First-principles data

According to GGA-PBEsol, MgAu [Pm-3m] (fixed MgPd cell) has a mean NN distance of 2.724 Å and an average Au-site bond length (8 nearest neighbors) of 2.724 Å.
At the r²SCAN level, W2Al3 [I4/mmm] (fixed Ru2Al3 cell) shows a DOS within ~0.2 eV of EF of 0.751 states/eV per atom, a Drude plasma energy ħω_p averaged over directions of 5.798 eV, a free-carrier plasma energy in the ab plane of 6.186 eV, an unscreened plasma frequency along c of 4.931 eV, a direction-averaged resistivity scaling figure of merit (ρ0λ) of 7.399 10⁻¹⁶ Ω m² and an in-plane ρλ product of 6.477 10⁻¹⁶ Ω m².
According to r²SCAN, B2 MgPd ((001) in-plane biaxial strain of +1%) (remark: doubtful) has a mean magnitude of the group velocity on the Fermi surface of 7.019 10⁵ m/s, an out-of-plane (c-axis) ρλ product of 12.30 10⁻¹⁶ Ω m² and an elastic strain energy of -2.995 meV/atom.
At the rSCAN level, marcasite-type RuAs2 shows a hole effective mass (harmonic mean over directions) of 0.288 m₀.